When the gas-phase dissociative ionization e⁻ + AsMe2(SMe) → AsMe2 + SMe⁺ + 2 e⁻ is calculated with B2GP-PLYP-D3(BJ)//ωB97X-D3(BJ) (remark: not checked against measurements), the 0 K thermochemical threshold energy is 11.72 eV. When the gas-phase DEA reaction InFBr + e⁻ → InBr + F⁻ is calculated with r2SCAN-D4//ωB97X-D3(BJ) (remark: not checked against measurements), the 0 K thermochemical threshold energy is -0.33 eV. We ran ωB97M-V//ωB97X-D3(BJ) on the gas-phase ion-pair formation e⁻ + PtOBr → PtBr⁺ + O⁻ + e⁻ (remark: not checked against measurements; unsure, as CCSD(T) disagrees; a ground state's spin is unsure; spin-contaminated) and found that its 0 K thermochemical threshold energy is 11.39 eV. When the gas-phase dissociative electron attachment e⁻ + Si(iBu)Cl2 → SiCl2 + iBu⁻ is calculated with B2GP-PLYP-D3(BJ)//ωB97X-D3(BJ) (remark: not checked against measurements), the 0 K thermochemical threshold energy is 1.99 eV. We ran r2SCAN-D4//ωB97X-D3(BJ) on the gas-phase DEA reaction WHF + e⁻ → WF + H⁻ (remark: not checked against measurements) and found that its 0 K thermochemical threshold energy is 2.37 eV. When the gas-phase ion-pair formation e⁻ + HfF2(NMe2)2 → HfF2(NMe2)⁺ + NMe2⁻ + e⁻ is calculated with r2SCAN-D4//ωB97X-D3(BJ) (remark: not checked against measurements), the 0 K thermochemical threshold energy is 10.24 eV. When the gas-phase ion-pair formation e⁻ + SnH(NMe2) → Sn(NMe2)⁺ + H⁻ + e⁻ is calculated with r2SCAN-D4//ωB97X-D3(BJ) (remark: not checked against measurements), the 0 K thermochemical threshold energy is 8.38 eV. We ran PBE0-D3(BJ)//ωB97X-D3(BJ) on the gas-phase dissociative ionization e⁻ + Ni(vtms)(CO)2 → Ni(CO)2 + SiMe3(vinyl)⁺ + 2 e⁻ (vtms: vinyltrimethylsilane) (remark: not checked against measurements) and found that its 0 K thermochemical threshold energy is 10.47 eV. When the gas-phase ion-pair formation e⁻ + Ti(OMe)3(SMe) → Ti(OMe)3⁺ + SMe⁻ + e⁻ is calculated with B2GP-PLYP-D3(BJ)//ωB97X-D3(BJ) (remark: not checked against measurements), the 0 K thermochemical threshold energy is 7.73 eV. We ran ωB97M-V//ωB97X-D3(BJ) on the gas-phase dissociative electron attachment e⁻ + Si(OtBu)3 → Si(OtBu)2 + OtBu⁻ (remark: not checked against measurements) and found that its 0 K thermochemical threshold energy is 1.04 eV. We ran ωB97M-V//ωB97X-D3(BJ) on the gas-phase dissociative ionization e⁻ + Al(OSiH3) → Al⁺ + SiH3O + 2 e⁻ (remark: not checked against measurements) and found that its 0 K thermochemical threshold energy is 11.62 eV. We ran PBE0-D3(BJ)//ωB97X-D3(BJ) on the gas-phase ion-pair formation e⁻ + IrO(OH) → Ir(OH)⁺ + O⁻ + e⁻ (remark: not checked against measurements) and found that its 0 K thermochemical threshold energy is 12.94 eV.